## ordered Ta0.5Nb0.5C (101) surface (No. 141), film thickness 11.9 Å
r2SCAN+SOC results
E_surf: 2.3 J/m^2

## La2Y3 (R-3m), (0001) surface, 14.5 Å film
r2SCAN+SOC results
E_surf: 1.1 J/m^2